Simulation summary

| Formula | Symmetry | Theory | Computed band gap [eV] |
|---|---|---|---|
| LaSr2TlS4 | P2/m | HSE06 | 1.24 |
| C11H7N | P21 | r²SCAN+rVV10 | 2.71 |
| VCr2AlS6 | R3 | HSE06 | 1.52 |
| Pu2CuKCl8 | P-1 | HSE06 | 2.76 |